Q: What does r2SCAN+rVV10 give for the (010) facet of monoclinic CsFeSe2 (space group C2/c, monoclinic)?
A: The surface energy is 0.19 J/m².

Q: What does DFT-r2SCAN give for the (210) facet of D03 Ta3W?
A: The surface energy is 3.03 J/m².

Q: What does DFT-r2SCAN give for the (210) facet of orthorhombic TaRhCu (space group Pnma, orthorhombic)?
A: The surface energy is 2.16 J/m².

Q: What does DFT-r2SCAN give for the (3-2-12) surface of V12Cu3Ga5N4 (space group R3)?
A: The surface energy is 2.53 J/m².

Q: What does r2SCAN+rVV10 give for the (10-10) facet of trigonal InPa2S6 (space group P-3, trigonal)?
A: The surface energy is 0.57 J/m².

Q: What does r2SCAN+U give for the (211) facet of denningite-type MnTe2O5?
A: The surface energy is 0.58 J/m².

Q: What does r2SCAN+rVV10 give for the (101) facet of tetragonal AgHg2InSe4 (space group I-42m, tetragonal) (remark: perhaps lowered by a distortion)?
A: The surface energy is 0.35 J/m².

Q: What does DFT-r2SCAN give for the (100) surface of rock-salt SrSe (space group Fm-3m)?
A: The surface energy is 0.41 J/m².

Q: What does r2SCAN+rVV10 give for the (11-21) facet of trigonal HfTiMnNiSi2 (space group P31m, trigonal)?
A: The surface energy is 2.45 J/m².

Q: What does DFT-r2SCAN give for the (001) surface of Ca10Cr6BO26 (space group P-1) (remark: perhaps lowered by a distortion)?
A: The surface energy is 0.58 J/m².

Q: What does DFT-r2SCAN give for the (010) facet of CrB-type molybdenum monoboride?
A: The surface energy is 2.80 J/m².

Q: What does DFT-r2SCAN give for the (20-21) facet of trigonal Ti2WCo9 (space group P-3m1, trigonal)?
A: The surface energy is 2.48 J/m².

Task: estimate the DFT-r2SCAN result for the (111) surface of KAg(NO3)F (space group P212121).
Answer: surface energy 0.24 J/m²

Q: What does DFT-r2SCAN give for the (02-27) surface of HfTi4Mn2 (space group R-3m)?
A: The surface energy is 1.70 J/m².

Task: estimate the DFT-r2SCAN result for the (2-1-13) surface of Mn3CoSi4 (space group R3).
Answer: surface energy 1.94 J/m²

Q: What does DFT-r2SCAN give for the (01-11) facet of trigonal ZrTi3Cr2Mn6 (space group P3m1, trigonal)?
A: The surface energy is 2.14 J/m².

Q: What does DFT-PBEsol give for the (211) facet of tetragonal Nb2V4InSn (space group P4/mmm, tetragonal)?
A: The surface energy is 2.16 J/m².

Q: What does DFT-r2SCAN give for the (100) surface of SnGe (space group P21/m)?
A: The surface energy is 0.84 J/m².

Task: estimate the r2SCAN+rVV10 result for the (211) facet of chalcopyrite CdSnSb2.
Answer: surface energy 0.57 J/m²

Task: estimate the DFT-r2SCAN result for the (110) facet of tetragonal Nb2Mn (space group I4/mmm, tetragonal) (spin-paired calculation).
Answer: surface energy 2.62 J/m²

Q: What does r2SCAN+U give for the (2-1-13) facet of rhombohedral Mn3PdF8 (space group R-3, rhombohedral)?
A: The surface energy is 0.71 J/m².

Task: estimate the DFT-r2SCAN result for the (11-2) facet of triclinic Sr2FeRuO6 (space group P1, triclinic) (remark: may be polar).
Answer: surface energy 1.33 J/m²

Task: estimate the DFT-r2SCAN result for the (20-21) facet of epsilon-niobium nitride (space group P63/mmc, hexagonal).
Answer: surface energy 1.56 J/m²

Task: estimate the DFT-r2SCAN result for the (112) facet of tetragonal Mn2GaGe (space group I4/mmm, tetragonal).
Answer: surface energy 0.81 J/m²